Formula  Case  Method  Remark  Shear DW energy (FK model) [eV/nm]  Tensile domain wall energy (Frenkel-Kontorova model) [eV/nm]  Tensile domain-wall width w from the Frenkel-Kontorova (FK) model [nm]
CdI₂-type CaCl₂ antiparallel bilayer on the sliding pathway from AbC AcB to AbC BaC  sites labeled bottom to top, uppercase for anions and lowercase for cations  LDA  not checked against measurements  0.453  0.708  4.27
bilayer of HfSSe (Se-Hf-S from the bottom) on HfSSe (S-Hf-Se from the bottom) sliding from AbC AcB to AbC BaC stacking  sites labeled bottom to top, uppercase for anions and lowercase for cations  optB86b-vdW  not checked against measurements; sensitive to the choice of valence shells  0.671  1.056  6.92
bilayer CdBr₂ in antiparallel alignment as it slides from the AbC AcB to the AbC BaC configuration  sites labeled bottom to top, uppercase for anions and lowercase for cations  rev-vdW-DF2  not checked against measurements; sensitive to the choice of valence shells  0.373  0.644  4.92
a parallel bilayer of MoSi2N4 sliding from AbBcBbA BcCaCcB to AbBcBbA CaAbAaC stacking  under a vertical pressure of 4 GPa, sites lettered from the bottom, anions in capitals  rev-vdW-DF2  not checked against measurements  2.233  3.740  8.28
bilayer of BiTeBr (Br-Bi-Te from the bottom) on BiTeBr (Te-Bi-Br from the bottom) sliding from AbC AcB to AbC BaC stacking  sites labeled bottom to top, uppercase for anions and lowercase for cations  LDA  not checked against measurements  0.493  0.816  4.74
MoSSe homobilayer with atomic sequence S-Mo-Se-Se-Mo-S from the bottom, on the sliding pathway from AbA BcB to AbA CaC  biaxially strained by -2%, stacking written from the bottom layer up, anion sites capitalized  optB86b-vdW  not checked against measurements; sensitive to the choice of valence shells  0.906  1.446  7.10
CdI₂-type ZnI₂ antiparallel bilayer on the sliding pathway from AbC AcB to AbC BaC  sites labeled bottom to top, uppercase for anions and lowercase for cations  LDA  not checked against measurements  0.480  0.841  5.44